When monoclinic Mn₃Ca₈N₈ [C2/m, No. 12] is calculated with r2SCAN, the ΔEf is -0.99 eV/atom.
When monoclinic C₂Te₂F₆ [P2₁/c, No. 14] is calculated with r2SCAN+rVV10, the ΔEf is -1.29 eV/atom.
When monoclinic RuIn₇Mg₈F₄₀ [C2, No. 5] is calculated with r2SCAN, the ΔEf is -3.14 eV/atom.
We ran r2SCAN+rVV10 on tetragonal Zn₂SiTe₄ [I4̄, No. 82] and found that its ΔEf is -0.33 eV/atom.
When rhombohedral GdAgNa₂Br₆ [R3̄, No. 148] is calculated with r2SCAN+rVV10, the ΔEf is -1.63 eV/atom.
When Mg16W7MoO40 [Fmm2] is calculated with r2SCANh, the ΔEf is -2.63 eV/atom.
We ran r2SCANh on LiBiZn14Ge16O48 [R3] (no spin) and found that its ΔEf is -1.76 eV/atom.
When Nb3Cr3C [Fd-3m] is calculated with PBEsol, the ΔEf is -0.22 eV/atom.
When YFe4Si2 [Pnnm] is calculated with r2SCAN, the ΔEf is -0.39 eV/atom.
We ran r2SCAN on orthorhombic Ga₄CoSr [Pmma, No. 51] and found that its ΔEf is -0.35 eV/atom.
We ran r2SCAN+rVV10 on triclinic In₂₄AuAs₇Se₄₈ [P1, No. 1] (spin-restricted) and found that its ΔEf is -0.49 eV/atom.
We ran optB86b-vdW on β-GaSe [P63/mmc] and found that its ΔEf is -0.56 eV/atom. Measurements on GaSe (phase not stated) find a formation enthalpy of -38 kcal/mol, or -0.824 eV/atom (298 K).
When orthorhombic In₂Te₂S [Imm2, No. 44] is calculated with HSEsol, the ΔEf is -0.47 eV/atom.
We ran r2SCAN+rVV10 on monoclinic GdS₂H [P2₁/c, No. 14] and found that its ΔEf is -1.54 eV/atom.
When hexagonal Au₄Mg₆Ac [P6̄m2, No. 187] is calculated with r2SCAN, the ΔEf is -0.61 eV/atom.
We ran r2SCAN+rVV10 on Ag8PbCd3Si4Te8Se8 [C2] and found that its ΔEf is -0.27 eV/atom.